HSE06 (partly with r²SCAN force constants) + T-matrix and Boltzmann transport run on wurtzite BeO (P6_3mc), indium dopant on a beryllium site, charge +1, no free-carrier scattering, 1e20 defects/cm³, 300 K, relaxation-time approximation (remark: the same calculation in r2SCAN missed its lab check on dopants that give free carriers; the defect's scattering is probably a little low; from a small supercell, whose images affect the defect strongly) finished: cut-off frequency below which phonon modes account for 50% of the lattice heat conduction = 11 THz, phonon mean free path ℓ at which the normalised accumulated κ is 50% = 40 nm
PBEsol (partly with r²SCAN force constants) + T-matrix and Boltzmann transport run on diamond (C), interstitial zinc, charge -1, 1 unpaired electron, no free-carrier scattering, 1e20 defects/cm³, 300 K, relaxation-time approximation (remark: the same calculation in r2SCAN missed its lab check on dopants that give free carriers; leaves out scattering by the defect's spin or reorientation; from a small supercell, whose images affect the defect strongly) finished: cut-off frequency below which phonon modes account for 50% of the lattice heat conduction = 5.0 THz, phonon mean free path ℓ at which the normalised accumulated κ is 50% = 810 nm
PBEsol (partly with r²SCAN force constants) + T-matrix and Boltzmann transport run on β-Ga2O3 (C2/m), In on Ga's site, octahedral Ga site, neutral, 1e20 defects/cm³, 300 K, relaxation-time approximation (remark: the same calculation in r2SCAN missed its lab check) finished: cut-off frequency below which phonon modes account for 50% of the lattice heat conduction = 2.1 THz, phonon mean free path ℓ at which the normalised accumulated κ is 50% = 73 nm
HSE06 (partly with r²SCAN force constants) + T-matrix and Boltzmann transport run on bixbyite In2O3 (Ia-3), Sr on In's site, S6-symmetric In site, charge -1, no free-carrier scattering, 1e20 defects/cm³, 300 K, relaxation-time approximation (remark: the same calculation in r2SCAN missed its lab check on dopants that give free carriers; the defect's scattering is probably a little low) finished: cut-off frequency below which phonon modes account for 50% of the lattice heat conduction = 1.5 THz, phonon mean free path ℓ at which the normalised accumulated κ is 50% = 120 nm
HSE06 (partly with r²SCAN force constants) + T-matrix and Boltzmann transport run on 3C-SiC, ruthenium dopant on a carbon site, neutral, 1e20 defects/cm³, 300 K, relaxation-time approximation (remark: the same calculation in r2SCAN missed its lab check; may not be converged in the phonon mesh; from a small supercell, whose images affect the defect strongly) finished: cut-off frequency below which phonon modes account for 50% of the lattice heat conduction = 4.5 THz, phonon mean free path ℓ at which the normalised accumulated κ is 50% = 260 nm
PBEsol (partly with r²SCAN force constants) + T-matrix and Boltzmann transport run on zinc-blende AlP, nitrogen dopant on a phosphorus site, neutral, 1e20 defects/cm³, 300 K, relaxation-time approximation (remark: the same calculation in r2SCAN missed its lab check) finished: cut-off frequency below which phonon modes account for 50% of the lattice heat conduction = 2.3 THz, phonon mean free path ℓ at which the normalised accumulated κ is 50% = 400 nm
PBEsol (partly with r²SCAN force constants) + T-matrix and Boltzmann transport run on monoclinic HfO2 (P2_1/c), sulfur dopant on an oxygen site, threefold O site, neutral, S relaxed off the site, 1e20 defects/cm³, 300 K, relaxation-time approximation (remark: the same calculation in r2SCAN missed its lab check; the host's anharmonic force constants fit less well than usual) finished: cut-off frequency below which phonon modes account for 50% of the lattice heat conduction = 2.1 THz, phonon mean free path ℓ at which the normalised accumulated κ is 50% = 42 nm
PBEsol (partly with r²SCAN force constants) + T-matrix and Boltzmann transport run on AlN, chlorine dopant on a nitrogen site, charge +2, no free-carrier scattering, 1e20 defects/cm³, 300 K, relaxation-time approximation (remark: the same calculation in r2SCAN missed its lab check on dopants that give free carriers; the defect's scattering is probably a little low) finished: cut-off frequency below which phonon modes account for 50% of the lattice heat conduction = 3.1 THz, phonon mean free path ℓ at which the normalised accumulated κ is 50% = 680 nm